Computed values

Compound & Space group & Method & Remark & Energy of mixing ΔE$_{mix}$ (reference states: La$_{2}$S$_{3}$ and La$_{2}$Se$_{3}$, both in space group Pnma) [meV atom⁻¹] \\
\hline
La8Se11S & Pm & DFT-LDA & doubtful: it includes the strain energy of another functional's geometry & 1.783 \\
ordered La$_{2}$Se$_{1.5}$S$_{1.5}$ & Pmc2$_{1}$, no. 26 & DFT-LDA & doubtful: it includes the strain energy of another functional's geometry & 13.58 \\